Calculated properties

Task: estimate the r2SCAN result for an O–Si defect pair (O_N–Si_Al) in w-aluminum nitride (charge 0, Cs symmetry, atom: the defect's O, with 3 Al as neighbours).
Answer: single-atom (Einstein) wavenumber (stiffest axis, with all other atoms held) 663 cm-1, single-atom (Einstein) wavenumber (middle axis, with all other atoms held) 618 cm-1 and single-atom (Einstein) wavenumber (softest axis, with all other atoms held) 386 cm-1

Q: What does r2SCAN give for a P–F defect pair (P_Si–F_i) in 4H-silicon carbide in P6_3mc (4H polytype, charge 0, Cs symmetry, atom: the defect's P, with 4 C as neighbours) (remark: further local modes may be missing)?
A: The single-atom (Einstein) wavenumber (stiffest axis, with all other atoms held) is 516 cm-1, the single-atom (Einstein) wavenumber (middle axis, with all other atoms held) is 512 cm-1 and the single-atom (Einstein) wavenumber (softest axis, with all other atoms held) is 486 cm-1.

Q: What does r2SCAN give for a C–Zn defect pair (C_O–Zn_Al) in α-alumina (charge +2, C1 symmetry, atom: the defect's C, with 2 O, 1 Zn and 1 Al as neighbours)?
A: The single-atom (Einstein) wavenumber (stiffest axis, with all other atoms held) is 873 cm-1, the single-atom (Einstein) wavenumber (middle axis, with all other atoms held) is 753 cm-1 and the single-atom (Einstein) wavenumber (softest axis, with all other atoms held) is 563 cm-1.